Calculated properties

Q: What does MACE-MPA-0 (machine-learned potential) give for CoCe2O4 [No. 139]?
A: The lowest optical phonon at the zone centre (negative if imaginary) is 50.84 cm⁻¹.